First-principles data

r2SCAN gives Ti3Ru4Si (No. 166) a shear modulus of 132 GPa and a Young's modulus of elasticity of 337 GPa.
r2SCAN predicts that TaCo2B2 (No. 12) has a shear modulus of 146 GPa and a Young's modulus of elasticity of 372 GPa.
r2SCAN+rVV10 predicts that Sr2Zn3As2O2 (No. 139) has a net spin moment of 0.0 μ_B/atom.
Experimentally, Cu2ZnGeS4 (Pmn21) has a density of 4.37 g/cm³ (orthorhombic). r2SCAN predicts that wurtzite-stannite Cu2ZnGeS4 (Pmn21) has a density of 4.41 g/cm³, an energy above the lowest-energy combination of other phases of 6 meV/atom and an E_coh per atom of 3.68 eV/atom.
r2SCAN predicts that HfPt3 (No. 59) has an incompressibility of 242 GPa.
r2SCAN predicts that perovskite-type YRh3B (Pm-3m) has a shear modulus of 93 GPa and a Young's modulus of elasticity of 241 GPa.
r2SCAN gives Sr4BiV6MoO22 (No. 1) a site magnetic moment (max.) of 1.40 μB, a μ_0M_s of 0.00 T and an energy of the lowest non-ferromagnetic order relative to the ferromagnetic state of -8 meV per magnetic atom.
the study of doping limits (r2SCAN, against HSE06's band edges) gives O3-NaRhO2 an n-type doping limit (E_CBM − EF) of 1.107 eV and an EF − EV at the p-type doping limit of -2.09 eV.